Calculated properties

compound	functional	remark	defect formation energy at the boundary minus that of the same defect in bulk NiSi [eV]
diffusion of the interstitial H along the (011) twin boundary in MnP-type NiSi	DFT-PBEsol	not checked against measurements	-0.11